{"compound": "ordered InTe0.25Se0.5S0.25", "system": "two-dimensional crystal", "method": "hybrid DFT (HSE06)", "alloy formation energy referenced to the corresponding In4Se3S and In4Te3S sheets [meV per atom]": 1.362}
{"compound": "ordered InTe0.625Se0.125S0.25", "system": "two-dimensional crystal", "method": "GAM", "remark": "doubtful: it includes the strain energy of another functional's geometry", "alloy formation energy referenced to the corresponding In4Se3S and In4Te3S sheets [meV per atom]": -0.836}
{"compound": "In8Te3Se3S2", "system": "sheet", "method": "GAM", "remark": "doubtful: it includes the strain energy of another functional's geometry", "alloy formation energy referenced to the corresponding In4Se3S and In4Te3S sheets [meV per atom]": -1.452}